GGA-PBEsol gives ordered Ga0.5In0.5As0.5Sb0.5 (#156) a formation energy of -0.2 eV/atom. GGA-PBE gives ScInO3 (R3c) a formation energy of -2.5 eV/atom.